r²SCAN+rVV10 gives wurtzite Al0.75Sc0.25N with In on 16.7% of the cation sites (stress-free, one quasi-random Al28Sc12In8N48 cell) (remark: this method missed its lab check) an ε∞ (E ⊥ c) of 5.14 and an ε∞ (E ∥ c) of 5.38.